First-principles data

crystal  space group  case  method  result  measured
Be2SnSiAs4  I-4  Cu substituting for Be (site 2 of 2), 1 in 10  r2SCAN  cell length a 5.496 Å; lattice constant c 10.96 Å; ⟨d⟩ from the doped site to its 4 NNs 2.368 Å; atomic volume change ΔΩ/Ω$_{0}$ 0.620 %  -
Sc5HfZn6  -  (010) film, about 14 Å thick ({110} on the underlying cubic axes)  PBEsol  cell length a 4.656 Å; b 6.571 Å; average nearest-neighbor distance ⟨d$_{NN}$⟩ 2.821 Å; distance between the outermost atomic planes 11.73 Å  -
Pd5 Si1 Zn2  Pbam, no. 55  -  r2SCAN  cell length a 5.415 Å; b 10.32 Å; lattice constant c 4.031 Å  -
Au1 V5  Cmmm, no. 65  -  r2SCAN  cell length a 4.411 Å; b 12.26 Å; lattice constant c 3.067 Å; density 9.041 g/cm3; average nearest-neighbor distance ⟨d$_{NN}$⟩ 2.497 Å; shortest interatomic distance d$_{min}$ 2.442 Å  -
Ga1 Mn1 Rh2  P4/mmm, no. 123  -  r2SCAN  cell length a 4.248 Å; lattice constant c 3.034 Å  -
Al1 Sr1  P6$_{3}$/mmc, no. 194  -  PBEsol  cell length a 4.466 Å; lattice constant c 16.57 Å; density 2.660 g/cm3; average nearest-neighbor distance ⟨d$_{NN}$⟩ 3.001 Å; shortest interatomic distance d$_{min}$ 2.578 Å  Al1 Sr1 (phase not stated): density 2.782 g/cm³ (X-ray density)
AlB2-type ZrB$_{2}$  -  $\mathrm{Pb_{Zr}}$, site fraction 1/8  r2SCAN  cell length a 3.155 Å; lattice constant c 3.696 Å; ⟨d⟩ from the doped site to its 12 NNs 2.682 Å; atomic volume change ΔΩ/Ω$_{0}$ 3.259 %  -
Ca2 Ir3 P4 Rh1  C222, no. 21  $\mathrm{Te_{P}}$ (site 1 of 3), site fraction 1/12  r2SCAN  cell length a 5.897 Å; b 5.900 Å; lattice constant c 9.544 Å; ⟨d⟩ from the doped site to its 4 NNs 2.514 Å; atomic volume change ΔΩ/Ω$_{0}$ 2.876 %  -
Se8 Sn2 Ta1 Zr1  P2/m, no. 10  -  r2SCAN+D3(BJ)  cell length a 9.092 Å; b 3.720 Å; lattice constant c 9.148 Å  -
ordered Ga$_{0.25}$Al$_{0.75}$As  P3m1, no. 156  $\mathrm{Sn_{Ga}}$ (site 2 of 2), 12.5% Sn substitution  r2SCAN  cell length a 4.025 Å; lattice constant c 26.37 Å; ⟨d⟩ from the doped site to its 4 NNs 2.626 Å; atomic volume change ΔΩ/Ω$_{0}$ 1.172 %  -
AgF3  Im-3  -  r2SCAN  cell length a 8.098 Å  -
Ag6 Sb1 Sn1  P4/mmm, no. 123  $\mathrm{In_{Sn}}$, site fraction 1/4  r2SCAN  cell length a 4.233 Å; lattice constant c 8.509 Å; ⟨d⟩ from the doped site to its 12 NNs 2.969 Å; atomic volume change ΔΩ/Ω$_{0}$ -0.293 %  -
Cu1 Mg1 Sb1  Pnma, no. 62  -  r2SCAN  cell length a 7.330 Å; b 4.269 Å; lattice constant c 7.490 Å  -
Ag2 Al2 S1 Te3  C2, no. 5  $\mathrm{O_{S}}$, site fraction 1/4  r2SCAN  cell length a 12.81 Å; b 6.363 Å; lattice constant c 6.200 Å; ⟨d⟩ from the doped site to its 4 NNs 2.656 Å; atomic volume change ΔΩ/Ω$_{0}$ 0.526 %  -
Mg1 Rh1 Ru1 Zr1  F$\bar{4}$3m, no. 216  $\mathrm{Mn_{Rh}}$, site fraction 1/8  PBEsol  cell length a 6.325 Å; ⟨d⟩ from the doped site to its 8 NNs 2.774 Å; atomic volume change ΔΩ/Ω$_{0}$ 0.370 %  -
Cl2 Cs1  I4/mmm, no. 139  $\mathrm{Ba_{Cs}}$, site fraction 1/10  HSE06  cell length a 4.754 Å; lattice constant c 22.01 Å; atomic volume change ΔΩ/Ω$_{0}$ -3.358 %  -
Cd5 Hg3 Se6 Te2  P1, no. 1  $\mathrm{As_{Te}}$ (next to 2 Cd and 2 Hg), site fraction 1/4  r2SCAN  cell length a 4.359 Å; b 9.888 Å; lattice constant c 11.67 Å; ⟨d⟩ from the doped site to its 4 NNs 2.586 Å; atomic volume change ΔΩ/Ω$_{0}$ -1.537 %  -
AgAlSnTe4  I-4  Si substituting for Al, 1 in 5  r2SCAN  cell length a 6.369 Å; lattice constant c 11.82 Å; ⟨d⟩ from the doped site to its 4 NNs 2.540 Å; atomic volume change ΔΩ/Ω$_{0}$ 0.738 %  -
As1 Cl3 Zn3  Pm, no. 6  -  r2SCAN  cell length a 6.548 Å; b 4.035 Å; lattice constant c 6.730 Å  -
Fe1 O4 Ti1  I$\bar{4}$m2, no. 119  $\mathrm{Co_{Fe}}$, site fraction 1/5  r2SCAN  cell length a 3.762 Å; lattice constant c 9.210 Å; ⟨d⟩ from the doped site to its 6 NNs 1.883 Å; atomic volume change ΔΩ/Ω$_{0}$ -1.276 %  -
VN  I41md  Ni substituting for V, 1 in 18  r2SCAN  cell length a 2.672 Å; lattice constant c 9.508 Å; ⟨d⟩ from the doped site to its 6 NNs 2.143 Å; atomic volume change ΔΩ/Ω$_{0}$ 0.116 %  -
P1 Pt3 Sr1  Pm, no. 6  -  r2SCAN  cell length a 4.145 Å; b 4.145 Å; lattice constant c 5.353 Å  -
Bi1 Ge1 Sb1 Te4  -  $\mathrm{Pb_{Bi}}$ in a sheet, site fraction 1/4  r2SCAN  cell length a 4.290 Å; b 7.500 Å; distance between the outermost atomic planes 10.98 Å; ⟨d⟩ from the doped site to its 6 NNs 3.201 Å; change in the in-plane area per atom 0.006 %  -
Al1 In2 N6 Sc3  P$\bar{3}$m1, no. 164  $\mathrm{P_{N}}$ (site 3 of 3), site fraction 1/18  r2SCAN  cell length a 3.242 Å; lattice constant c 15.56 Å; ⟨d⟩ from the doped site to its 6 NNs 2.461 Å; atomic volume change ΔΩ/Ω$_{0}$ 4.077 %  -
Pd2AuIn  P4/mmm  Zn substituting for Au, 1 in 8  r2SCAN  cell length a 4.147 Å; lattice constant c 3.837 Å; ⟨d⟩ from the doped site to its 12 NNs 2.821 Å; atomic volume change ΔΩ/Ω$_{0}$ -0.693 %  -
S5 Ta3  P1, no. 1  $\mathrm{Cl_{S}}$ (site 10 of 10), 10% Cl substitution  r2SCAN  cell length a 5.759 Å; b 7.306 Å; lattice constant c 7.955 Å; ⟨d⟩ from the doped site to its 3 NNs 2.541 Å; atomic volume change ΔΩ/Ω$_{0}$ 1.788 %  -
As3 Ge1 Ir4 La2  P$\bar{4}$m2, no. 115  -  r2SCAN  cell length a 4.283 Å; lattice constant c 10.14 Å  -
Ca3 O8 V2  C2/m, no. 12  $\mathrm{Mg_{V}}$, site fraction 1/8  HSE06  cell length a 10.44 Å; b 5.462 Å; lattice constant c 6.687 Å; ⟨d⟩ from the doped site to its 4 NNs 1.953 Å; atomic volume change ΔΩ/Ω$_{0}$ 3.654 %  -
Mg3 O2 Sc9  P$\bar{3}$m1, no. 164  $\mathrm{Cd_{Mg}}$ (site 2 of 2), site fraction 1/6  r2SCAN  cell length a 6.380 Å; lattice constant c 7.820 Å; ⟨d⟩ from the doped site to its 12 NNs 3.185 Å; atomic volume change ΔΩ/Ω$_{0}$ -0.817 %  -
In3 Sc12 Zn1  P4/mmm, no. 123  -  r2SCAN  cell length a 4.497 Å; lattice constant c 17.93 Å  -
Au2 Ba1 Ga1 Si1  P4/nmm, no. 129  -  r2SCAN  cell length a 4.573 Å; lattice constant c 10.47 Å  -
CsNaTiO3  Cmcm  Ga substituting for Ti, 1 in 8  HSE06  cell length a 6.018 Å; b 11.35 Å; lattice constant c 5.606 Å; ⟨d⟩ from the doped site to its 5 NNs 1.956 Å; atomic volume change ΔΩ/Ω$_{0}$ 0.027 %  -